Within DFT-r2SCAN, tetragonal Ta3Nb4Zn [P4/mmm] is found to have a calculated band gap of 0.00 eV.
V4OF11 [P1] was studied in r2SCAN+U, where its other spins edge below the valence band top equals 3.02 eV and its other spins edge above the conduction band bottom equals 1.14 eV.